First-principles data

According to HSE06, MgLa2SiO6 (space group I4/m) (-2.4% biaxial strain in the (001) plane) has an average volume per atom of 11 Å³/atom.
At the HSE06 level, Nb2Ni3Co (space group R-3m) (at 5 GPa) shows an average volume per atom of 12 Å³/atom.
At the PET-MAD-S 1.6 (machine-learned potential) level, Hg1 Se1 Te3 Zn3 (space group #160) (external pressure of 2 GPa) shows an average volume per atom of 28 Å³/atom.
At the r²SCAN level, Ge1 Si2 Sn1 (space group #42) (external pressure of 2 GPa) shows an average volume per atom of 25 Å³/atom.